Crystal & System & Theory & WBI of the B–O(hydroxide) bond \\
\hline
neutral complex [B(OH)$_{3}$] in water & trigonal planar, singlet & ωB97M-V/SMD//B3LYP-D4 with no outer waters & 0.99 \\